Calculated properties

## Fe2Co2Al3Si in P4/mmm, No. 123, ordering with P4/mmm symmetry, 17% of pairs unlike
r2SCAN meta-GGA results
remark: doubtful
net magnetic moment μ: 0.0 μ_B/atom